We ran B2GP-PLYP-D3(BJ)//ωB97X-D3(BJ) on the gas-phase dissociative ionization e⁻ + GaCl(NEt2) → GaCl⁺ + NEt2 + 2 e⁻ (remark: not checked against measurements) and found that its thermochemical threshold at 0 K is 10.76 eV.

We ran r²SCAN-D4//ωB97X-D3(BJ) on the EI fragmentation pathway FeO + e⁻ → Fe⁺ + O + 2e⁻ (gas phase) (remark: not checked against measurements; the double hybrid and the other functionals disagree; a ground state's spin is unsure) and found that its thermochemical threshold at 0 K is 12.68 eV.

We ran CCSD(T)//ωB97X-D3(BJ) on the gas-phase dissociative ionization e⁻ + ReO2(NMe2) → ReO2⁺ + NMe2 + 2 e⁻ (remark: not checked against measurements; some of this molecule's thresholds have a large triples correction; a ground state's spin is unsure) and found that its thermochemical threshold at 0 K is 13.72 eV.

We ran CCSD(T)//ωB97X-D3(BJ) on the reaction Rh(CO)(N2)(g) + e⁻ → Rh(N2)⁺(g) + CO(g) + 2e⁻ (remark: not checked against measurements; some of this molecule's thresholds have a large triples correction) and found that its thermochemical threshold at 0 K is 9.46 eV.

We ran r²SCAN-D4//ωB97X-D3(BJ) on the gas-phase dissociative ionization e⁻ + SiCl(NMe2)3 → Si(NMe2)3 + Cl⁺ + 2 e⁻ (remark: not checked against measurements) and found that its thermochemical threshold at 0 K is 17.97 eV.

When the gas-phase dissociative ionization e⁻ + InH2(OMe) → InH(OMe)⁺ + H + 2 e⁻ is calculated with r²SCAN-D4//ωB97X-D3(BJ) (remark: not checked against measurements), the thermochemical threshold at 0 K is 9.89 eV.

We ran B2GP-PLYP-D3(BJ)//ωB97X-D3(BJ) on the gas-phase dissociative electron attachment e⁻ + CF3CHFCHF2 → CHF2CHF⁻ (as loosely held pieces) + CF3 (parent molecule: 1,1,1,2,3,3-hexafluoropropane) (remark: not checked against measurements) and found that its thermochemical threshold at 0 K is 2.02 eV.

We ran B2GP-PLYP-D3(BJ)//ωB97X-D3(BJ) on the gas-phase dissociative electron attachment e⁻ + MgMeCl → MgCl + CH3⁻ (remark: not checked against measurements) and found that its thermochemical threshold at 0 K is 2.68 eV.

When the gas-phase dissociative electron attachment e⁻ + SiH(NHMe) → SiH + NHMe⁻ is calculated with r²SCAN-D4//ωB97X-D3(BJ) (remark: not checked against measurements), the thermochemical threshold at 0 K is 3.86 eV.

When e + CHF=CF → C2HF + F+ + 2e (dissociative ionization, gas phase) (parent molecule: 1,2-difluorovinyl radical) is calculated with CCSD(T)//ωB97X-D3(BJ) (remark: not checked against measurements), the thermochemical threshold at 0 K is 19.62 eV.

When the gas-phase dissociative electron attachment e⁻ + ZrCl(OH)2 → ZrCl(OH) + OH⁻ is calculated with B2GP-PLYP-D3(BJ)//ωB97X-D3(BJ) (remark: not checked against measurements; a ground state's spin is unsure), the thermochemical threshold at 0 K is 3.99 eV.

We ran r²SCAN-D4//ωB97X-D3(BJ) on the gas-phase DEA reaction SiH2F + e⁻ → SiHF⁻ + H (remark: not checked against measurements) and found that its thermochemical threshold at 0 K is 1.76 eV.

We ran ωB97M-V//ωB97X-D3(BJ) on the gas-phase dissociative electron attachment e⁻ + InMe(NEtMe) → InMe + NEtMe⁻ (remark: not checked against measurements) and found that its thermochemical threshold at 0 K is 0.46 eV.

When the gas-phase dissociative ionization e⁻ + GeHMeCl → GeHMe⁺ + Cl + 2 e⁻ is calculated with ωB97M-V//ωB97X-D3(BJ) (remark: not checked against measurements), the thermochemical threshold at 0 K is 11.41 eV.

When the gas-phase dissociative ionization e⁻ + ZrCp2Me2 → ZrCp2Me + CH3⁺ + 2 e⁻ is calculated with PBE0-D3(BJ)//ωB97X-D3(BJ) (remark: not checked against measurements), the thermochemical threshold at 0 K is 12.51 eV.

We ran B2GP-PLYP-D3(BJ)//ωB97X-D3(BJ) on the gas-phase dissociative electron attachment e⁻ + SiCpCl3 → SiCl3⁻ + Cp (remark: not checked against measurements) and found that its thermochemical threshold at 0 K is 0.39 eV.

We ran CCSD(T)//ωB97X-D3(BJ) on dissociative electron attachment to gas-phase TaF producing Ta⁻ and F (remark: not checked against measurements; includes a large, rough spin-orbit shift; spin-contaminated; an atom's spin-orbit lowering may be too small) and found that its thermochemical threshold at 0 K is 6.02 eV.

We ran PBE0-D3(BJ)//ωB97X-D3(BJ) on the gas-phase dissociative ionization e⁻ + Zr(CH2tBu)Cl3 → Zr(CH2tBu)Cl2⁺ (rearranged) + Cl + 2 e⁻ (remark: not checked against measurements) and found that its thermochemical threshold at 0 K is 11.29 eV.

We ran B2GP-PLYP-D3(BJ)//ωB97X-D3(BJ) on dissociative electron attachment to gas-phase Te(NCO)2 forming NCO⁻ and Te(NCO) (remark: not checked against measurements) and found that its thermochemical threshold at 0 K is -1.01 eV.

When the gas-phase dissociative ionization e⁻ + Mo(CO)(CNMe) → Mo(CO)⁺ + CNMe + 2 e⁻ (CNMe: methyl isocyanide) is calculated with ωB97M-V//ωB97X-D3(BJ) (remark: not checked against measurements; unsure, as CCSD(T) disagrees; a ground state's spin is unsure), the thermochemical threshold at 0 K is 7.69 eV.

When the gas-phase dissociative ionization e⁻ + SiH3(OEt) → SiH3⁺ + OEt + 2 e⁻ is calculated with B2GP-PLYP-D3(BJ)//ωB97X-D3(BJ) (remark: not checked against measurements; a structure keeps a stray imaginary mode), the thermochemical threshold at 0 K is 12.71 eV.

We ran ωB97M-V//ωB97X-D3(BJ) on the gas-phase dissociative ionization e⁻ + IrH3 → IrH2⁺ + H + 2 e⁻ (remark: not checked against measurements) and found that its thermochemical threshold at 0 K is 11.84 eV.

We ran CCSD(T)//ωB97X-D3(BJ) on the gas-phase dissociative electron attachment e⁻ + PtCl2 → PtCl + Cl⁻ (remark: not checked against measurements) and found that its thermochemical threshold at 0 K is 0.03 eV.

When the gas-phase dissociative ionization e⁻ + Nb(NtBu)Br3 → NbBr3⁺ + NtBu + 2 e⁻ is calculated with PBE0-D3(BJ)//ωB97X-D3(BJ) (remark: not checked against measurements), the thermochemical threshold at 0 K is 13.26 eV.